First-principles data

1. BiBr [Cmcm, No. 63]: r2SCAN with spin-orbit coupling E_inv (r2SCAN, negative for inverted bands) -0.94 eV
2. Sb2PoSe2 [R-3m]: r2SCAN with spin-orbit coupling E_inv (r2SCAN, negative for inverted bands) 0.13 eV